First-principles data

Formula & Case & Theory & Remark & Result \\
\hline
metathesis reaction In(CH3)3 + SiH(CH3)3 → InH(CH3)2 + Si(CH3)4 in the gas phase & - & ωB97X-D3(BJ) & - & Δ‡S at 298 K and 1 bar (singlet PES, referenced to separated reactants) -193.6 J/(mol K); zero-point vibrational energy contribution to the enthalpy of activation from separated reactants along the singlet path 7.9 kJ mol⁻¹ \\
gas-phase reaction CH3CH2OH + Si(CH3)(OSiH3)3 → CH4 + Si(OSiH3)3(OCH2CH3) & second reactant: a molecular model of a methyl; surface modeled: a low-k organosilicate & ωB97X-D3(BJ) & - & Δ‡S at 298 K and 1 bar (singlet PES, referenced to separated reactants) -198.4 J/(mol K); zero-point vibrational energy contribution to the enthalpy of activation from separated reactants along the singlet path -3.7 kJ mol⁻¹ \\
gas-phase formation of W(SiCl3)F5 and HF from WF6 and SiHCl3 by silylation & - & ωB97X-D3(BJ) & - & Δ‡S at 298 K and 1 bar (singlet PES, referenced to separated reactants) -155.0 J/(mol K); zero-point vibrational energy contribution to the enthalpy of activation from separated reactants along the singlet path -3.7 kJ mol⁻¹ \\
gas-phase protolytic ligand exchange between MoF6 and (CH3)2NNH2 forming Mo(CH3N(CH3)NH)F5 and HF & - & ωB97X-D3(BJ) & - & Δ‡S at 298 K and 1 bar (singlet PES, referenced to separated reactants) -190.1 J/(mol K); zero-point vibrational energy contribution to the enthalpy of activation from separated reactants along the singlet path 0.2 kJ mol⁻¹ \\
gas-phase silylation Ni(CH2CHCH2)Cp + SiH4 → Ni(SiH3)Cp + CH3CHCH2 & - & ωB97X-D3(BJ) & - & activation entropy ΔS‡ at 298 K and 1 bar (triplet pathway, relative to isolated reactants) -120.8 J/(mol K); zero-point component of ΔH‡ for the S = 1 pathway vs. separated reactants -2.8 kJ mol⁻¹ \\
ligand-exchange channel of the gas-phase TiCl4 + SiH3N(CH3)2 reaction leading to Ti(N(CH3)2)Cl3 + SiH3Cl & - & ωB97X-D3(BJ) & - & Δ‡S at 298 K and 1 bar (singlet PES, referenced to separated reactants) -192.1 J/(mol K); zero-point vibrational energy contribution to the enthalpy of activation from separated reactants along the singlet path 7.7 kJ mol⁻¹ \\
gas-phase abstraction Pt(CH3)3Cp + H → Pt(CH2)(CH3)2Cp + H2 & - & ωB97X-D3(BJ) & - & activation entropy ΔS‡ at 298 K and 1 bar for the doublet pathway from isolated reactants -106.3 J/(mol K); ΔE_ZPE (doublet TS minus separated reactants) -5.3 kJ mol⁻¹ \\
gas-phase protolysis Ir(MeCp)(chd) + HI → Ir(chd)I + MeCpH & MeCpH: 1-methylcyclopentadiene, chd: 1,3-cyclohexadiene & ωB97X-D3(BJ) & - & Δ‡S at 298 K and 1 bar (singlet PES, referenced to separated reactants) -151.9 J/(mol K); zero-point vibrational energy contribution to the enthalpy of activation from separated reactants along the singlet path 11.3 kJ mol⁻¹ \\
gas-phase formation of Rh(CH2CHCH2)2(SiCl3) and CH3CHCH2 from Rh(CH2CHCH2)3 and SiHCl3 by silylation & - & ωB97X-D3(BJ) & - & Δ‡S at 298 K and 1 bar (singlet PES, referenced to separated reactants) -174.5 J/(mol K); zero-point vibrational energy contribution to the enthalpy of activation from separated reactants along the singlet path -0.3 kJ mol⁻¹ \\
metathesis reaction Pt(CH2CHCH2)2 + Al(CH3)3 → Pt(CH2CHCH2)(CH3) + Al(CH2CHCH2)(CH3)2 in the gas phase & - & ωB97X-D3(BJ) & - & Δ‡S at 298 K and 1 bar (singlet PES, referenced to separated reactants) -197.9 J/(mol K); zero-point vibrational energy contribution to the enthalpy of activation from separated reactants along the singlet path 8.2 kJ mol⁻¹ \\
protonolysis reaction SiH3N(CH3)2(g) + HCl(g) → SiH3Cl(g) + HN(CH3)2(g) & - & ωB97X-D3(BJ) & - & Δ‡S at 298 K and 1 bar (singlet PES, referenced to separated reactants) -156.1 J/(mol K); zero-point vibrational energy contribution to the enthalpy of activation from separated reactants along the singlet path 14.1 kJ mol⁻¹ \\
gas-phase protolysis NiCp2 + N2H4 → Ni(NH2NH)Cp + CpH & - & ωB97X-D3(BJ) & - & activation entropy ΔS‡ at 298 K and 1 bar (triplet pathway, relative to isolated reactants) -141.1 J/(mol K); zero-point component of ΔH‡ for the S = 1 pathway vs. separated reactants -6.9 kJ mol⁻¹ \\
gas-phase ligand exchange Pt(MeCp)(CH3)3 + BH3 → PtH(MeCp)(CH3)2 + BH2CH3 & - & ωB97X-D3(BJ) & - & Δ‡S at 298 K and 1 bar (singlet PES, referenced to separated reactants) -164.0 J/(mol K); zero-point vibrational energy contribution to the enthalpy of activation from separated reactants along the singlet path 11.5 kJ mol⁻¹ \\
H + NbBr5 → HBr + NbBr4 (abstraction, gas phase) & - & ωB97X-D3(BJ) & - & activation entropy ΔS‡ at 298 K and 1 bar for the doublet pathway from isolated reactants -78.0 J/(mol K); ΔE_ZPE (doublet TS minus separated reactants) 2.7 kJ mol⁻¹ \\
gas-phase reaction HfCl4 + Si(NH2)4 → Hf(NHSi(NH2)3)Cl3 + HCl & second reactant: a molecular model of an amino group; surface modeled: silicon nitride & ωB97X-D3(BJ) & another of the model's groups binds in the highest saddle, which may lie too low & Δ‡S at 298 K and 1 bar (singlet PES, referenced to separated reactants) -170.8 J/(mol K); zero-point vibrational energy contribution to the enthalpy of activation from separated reactants along the singlet path -3.0 kJ mol⁻¹ \\
gas-phase reaction Mo(cyclo[CH2CHCHCHCHCHCH])(CO)2 + HOSiH2OSiH2OH → MoH(cyclo[CH2CHCHCHCHCHCH])(OSiH2OSiH2OH)(CO)2 & second reactant: a molecular model of a pair of neighbouring silanols; surface modeled: silica & ωB97X-D3(BJ) & - & Δ‡S at 298 K and 1 bar (singlet PES, referenced to separated reactants) -209.1 J/(mol K); zero-point vibrational energy contribution to the enthalpy of activation from separated reactants along the singlet path -6.0 kJ mol⁻¹ \\
insertion reaction SiCl4 + SiCl2 → Si2Cl6 in the gas phase & - & ωB97X-D3(BJ) & - & Δ‡S at 298 K and 1 bar (singlet PES, referenced to separated reactants) -162.2 J/(mol K); zero-point vibrational energy contribution to the enthalpy of activation from separated reactants along the singlet path 2.1 kJ mol⁻¹ \\
gas-phase abstraction reaction of ZnCl2 with SiCl3 to give ZnCl and SiCl4 & - & ωB97X-D3(BJ) & - & activation entropy ΔS‡ at 298 K and 1 bar for the doublet pathway from isolated reactants -146.7 J/(mol K); ΔE_ZPE (doublet TS minus separated reactants) 1.6 kJ mol⁻¹ \\
gas-phase reaction HfI4 + SiH3OH → Hf(OSiH3)I3 + HI & second reactant: a molecular model of a lone silanol, in its smallest model; surface modeled: silica & ωB97X-D3(BJ) & - & Δ‡S at 298 K and 1 bar (singlet PES, referenced to separated reactants) -157.1 J/(mol K); zero-point vibrational energy contribution to the enthalpy of activation from separated reactants along the singlet path -11.2 kJ mol⁻¹ \\
the gas-phase oxidative addition Co(CH2CHCH2)(CO)2 + NH3 → CoH(CH2CHCH2)(NH2)(CO)2 & - & ωB97X-D3(BJ) & - & Δ‡S at 298 K and 1 bar (singlet PES, referenced to separated reactants) -150.1 J/(mol K); zero-point vibrational energy contribution to the enthalpy of activation from separated reactants along the singlet path -1.7 kJ mol⁻¹ \\
gas-phase oxidative addition of Si2H6 to Ni(CO)3 to form Ni(SiH3)2(CO)3 & - & ωB97X-D3(BJ) & - & Δ‡S at 298 K and 1 bar (singlet PES, referenced to separated reactants) -149.6 J/(mol K); zero-point vibrational energy contribution to the enthalpy of activation from separated reactants along the singlet path 4.7 kJ mol⁻¹ \\
metathesis reaction BBr3 + Si2H6 → BHBr2 + SiH3SiH2Br in the gas phase & - & ωB97X-D3(BJ) & - & Δ‡S at 298 K and 1 bar (singlet PES, referenced to separated reactants) -158.1 J/(mol K); zero-point vibrational energy contribution to the enthalpy of activation from separated reactants along the singlet path 9.1 kJ mol⁻¹ \\
the gas-phase insertion TiCpCl3 + SiCl2 → Ti(SiCl3)CpCl2 & - & ωB97X-D3(BJ) & - & Δ‡S at 298 K and 1 bar (singlet PES, referenced to separated reactants) -192.2 J/(mol K); zero-point vibrational energy contribution to the enthalpy of activation from separated reactants along the singlet path 2.8 kJ mol⁻¹ \\
gas-phase abstraction reaction of SiH2Cl2 with SiCl3 to give SiH2Cl and SiCl4 & - & ωB97X-D3(BJ) & - & activation entropy ΔS‡ at 298 K and 1 bar for the doublet pathway from isolated reactants -134.3 J/(mol K); ΔE_ZPE (doublet TS minus separated reactants) -3.4 kJ mol⁻¹ \\